WC predicts that a (10-10) film of Hf3RhCo2Al3 (about 12 Å thick (on the ordered crystal's own axes)) has a work function φ of 4.07 eV.